DFT results

Calculations on AlCuPtMn [F4̄3m] with mBEEF (remark: doubtful: it includes the strain energy of another functional's geometry) yield an energy of formation of -0.67 eV per atom.

With r2SCAN meta-GGA, we obtain for the (001) surface plane of CsI₂Br [Pnma] (14.5 Å thick film) an ionization potential of 6.29 eV.

With DFT-LDA, we obtain for the (11-20) surface of KMnSbI6 [P312] (15.1 Å film) a largest spin moment on one atom of 4.726 μB.

With r²SCAN+SOC, we obtain for Si substituting for Bi (9-fold site) in Ba10Bi4O3 [I4/mmm] (1 in 8) (remark: doubtful: it includes the strain energy of another functional's geometry) a substitution energy of 1.46 eV.

Calculations on a neutral Nb_Si center (site 1 of 3) in NbTa₂Si₃C₆ [P3m1] (36-atom host supercell) with HSE06 hybrid DFT yield a density of states within about 0.4 eV of the Fermi level of 0.119 states/eV per atom.

Calculations on Ga₂In₃N₅ [I4̄m2] with DD-RSH-CAM yield a calculated widest gap near the Fermi level of 1.127 eV and a calculated gap between filled and empty levels of 1.127 eV.

Calculations on a neutral V_Zr center (site 2 of 2) in Zr₂Hf₄C₃N₃ [Pmm2] (24-atom host supercell) with r2SCAN meta-GGA yield a mean outward shift of the defect site's first shell of neighbours of 0.114 Å and a largest shift of a host atom of 0.132 Å.

Calculations on the (10-10) surface of NiIn6Bi2 [P-62m] (6.9 Å film) with N12 (remark: doubtful: it includes the strain energy of another functional's geometry) yield a surface energy of 0.34 J/m².

Calculations on LaSc2Zn [P4/mmm] with optPBE-vdW yield a density of states within about 0.4 eV of the Fermi level of 1.308 states/eV per atom.

With HSE06 hybrid DFT, we obtain for a (110)-oriented film of Al₃AgY₄ (~10 Å thick, outermost Al replaced by Cd) a calculated band gap of 0.00 eV.

Calculations on the (001) surface of CsZnBr3 [C2/m] (5.8 Å film) with r2SCAN meta-GGA yield an electron affinity of 1.80 eV.

With HSE12, we obtain for a (110) film of MoP (about 8 Å thick, with N for the outermost P) a density of states within about 0.2 eV of the Fermi level of 0.362 states/eV per atom.

Calculations on a neutral H interstitial in ZrSnS2Te2 [P-3m1] (24-atom cell, from the pure elements) with PET-OMat-S (machine-learned potential) (remark: doubtful: it includes the strain energy of another functional's geometry) yield a defect formation energy of 0.49 eV.

Calculations on the (110) surface plane of ZnLi₂GeO₄ [Pmn2₁] (8.2 Å thick film) with DFT (PBEsol) yield an ionization potential of 6.12 eV.

With r²SCAN+D3(BJ), we obtain for Si substituting for C in Mo2GaC [R3m] (1 in 7) a density of states within about 0.4 eV of the Fermi level of 0.508 states/eV per atom.

With r2SCAN meta-GGA, we obtain for a neutral Hᵢ center in ZnRh₂Ba [R3m] (32-atom cell, chemical potentials of the pure elements) a defect formation energy of -0.49 eV.

With DFT (PBEsol), we obtain for Bi₃CoMn₂S₆ [C2/m] a density of 6.935 g/cm³, a mean distance to the nearest neighbour of 2.396 Å, a lattice constant a of 5.848 Å, a lattice constant b of 10.13 Å, a lattice constant c of 8.215 Å and a β of the conventional cell of 103.5 °.

Calculations on an O_N center in Zn₃Zr₃N [Fd3̄m] (1 in every 4 substituted) with SOGGA (remark: doubtful: the average over energy may be far from the value at the Fermi level itself, and can even change the other way) yield a density of states within about 0.4 eV of the Fermi level of 0.654 states/eV per atom.

Calculations on P substituting for S in Y6CuSe3S2 [C2/m] (1 in 8) with DFT (PBEsol) yield a density of states within about 0.4 eV of the Fermi level of 0.421 states/eV per atom.

With HSE06 hybrid DFT, we obtain for GaCoRuMn [F4̄3m] a calculated band gap of 0.00 eV.

With HSE06 hybrid DFT, we obtain for a Zn_Mg center in Au₂MgCaBa [I4̄m2] (1 in every 5 substituted) a density of states within about 0.4 eV of the Fermi level of 0.518 states/eV per atom.

With r2SCAN meta-GGA, we obtain for V₃Zr₃C [Fd3̄m] a lattice constant a of 12.22 Å.

Calculations on PtZn8 [I4/mmm] with vdW-DF3-opt2 (remark: doubtful: it includes the strain energy of another functional's geometry) yield an energy of formation of -0.13 eV per atom.

Calculations on a (101) film of V5W4Ru (about 9 Å thick ({510} on the underlying cubic axes)) with HSE06 hybrid DFT yield a density of states within about 0.2 eV of the Fermi level of 0.535 states/eV per atom.